## Ag2GaAlS4 in I-4, N on S's site
DD-RSH-CAM results
(-1/0) level relative to the valence band maximum: 1.09 eV
(-1/0) level's depth below the conduction band minimum: 2.24 eV

## indium nitride, (0001) face, N-terminated, with In beneath
DFT-r2SCAN results
electron work function: 6.06 eV

## MgCdTe2 in P-4m2, F on Te's site, in the growth that favours it most
r²SCAN+rVV10 with HSE06 band edges results
defect formation energy at mid-gap: 1.63 eV

## GdAl in Cmcm, (001) surface, ending in half a plane of Al over Gd2Al
DFT-r2SCAN results
site-projected magnetic moment of the outermost Gd atoms: 7.32 Bohr magnetons

## double perovskite SmSr2SbO6, Sr-on-Sm antisite
DFT-HSE06 results
remark: 4f levels left out
(0/+1) level relative to the valence band maximum: 0.65 eV
(0/+1) level's depth below the conduction band minimum: 4.98 eV
(-1/0) level relative to the valence band maximum: 0.70 eV
(-1/0) level's depth below the conduction band minimum: 4.93 eV

## tetragonal CoNb4Si in P4/mcc, (100) face, terminated by half a plane of Si, with Nb beneath
DFT-r2SCAN results
out-of-plane displacement of outer silicon atoms (positive away from the slab centre): -0.07 Å

## cubic ordered Ga0.875Al0.125Sb in F-43m, Mg at the Ga position, at (0.0, 0.25, 0.25), Wyckoff 24g, synthesis conditions most conducive to this defect
r²SCAN+rVV10 with HSE06 band edges results
formation energy (charge 0, Fermi level at VBM): 0.80 eV
formation energy (charge -1, Fermi level at VBM): 0.82 eV

## Bi2OS2 in P4/nmm, O migration by the vacancy mechanism, charge: -2, path: the easiest
r²SCAN+rVV10 on a learned potential's paths results
activation barrier for hopping: 0.52 eV

## BaCa2(CO3)2F2 in Cmcm, (100) surface, ending in CaO over 2 O and, on the other side, ending in BaF2 over CaO
DFT-r2SCAN results
avg. surface energy γ_s: 0.66 J m-2
energy of filled surface states above the top of the valence band: 0.12 eV
average isotropic surface stress (positive = tensile): 0.5 N/m

## monoclinic Ti3Zn2O8 in C2/m, (110) face, O-terminated, with O and Zn beneath, from the bulk band edges
DFT-HSE06 results
conduction band minimum below the vacuum level: 3.72 eV

## orthorhombic lithium metagermanate in Cmc2_1, Li self-interstitial, in the growth environment that most promotes this defect
r²SCAN with HSE06 band edges results
remark: further charges may be stable
defect formation energy at mid-gap: 0.10 eV

## hexagonal molybdenum dinitride in P6_3/mmc, (10-10) face, Mo-terminated, with 4 N beneath
DFT-r2SCAN results
mean of the two principal surface stresses (tension positive): 2.1 N/m

## orthorhombic ZnCd2S3 in Imm2, S self-interstitial, in the growth environment that most promotes this defect
r²SCAN with HSE06 band edges results
defect formation energy at mid-gap: 1.55 eV

## Pd9Te4 in P21/c, (110) surface, ending in 3 Pd over Pd
DFT-r2SCAN results
E_surf: 0.72 J m-2

## monoclinic K2Zn3Se4O12 in C2/c, (100) face, K-terminated, with Se beneath
DFT-r2SCAN results
E_surf: 0.19 J m-2

## rhombohedral WBi6O12 in R-3, H interstitial, in the growth environment that most promotes this defect
r²SCAN+rVV10 with HSE06 band edges results
defect formation energy at mid-gap: 0.37 eV